Computed values

According to r2SCAN + SOC, C9H10ClF2NPd (P-1, no. 2) has a spin-splitting energy ΔE (VB) of 0.00 meV, a spin-splitting parameter α of the valence band of 0.00 eV Å, a spin-orbit-induced spin splitting in the conduction band of 0.00 meV and a spin-splitting coefficient α for conduction electrons of 0.00 eV Å.

According to r2SCAN meta-GGA, Ag3Zn3Ga2 (C2/m, no. 12) (remark: metallic, and in good metals electrons carry most of the heat) has a Pugh's ductility index (B/G) of 4.11, a longitudinal sound velocity of 3.59 km s⁻¹, a transverse speed of sound of 1.54 km s⁻¹, a Debye velocity of 1.74 km s⁻¹, a Debye temp. of 205 K and a minimum lattice thermal conductivity κ_min of 0.58 W/(m·K).